Simulation summary

Compound	Space group	System	Functional	Result
GeHgRb₂Se₄	I-42m	-1% biaxial strain in the (100) plane	GGA-PBEsol	low-frequency dielectric constant 10.3
Br₆CdSi	R-3	-	optB88-vdW	formation enthalpy -0.89 eV/atom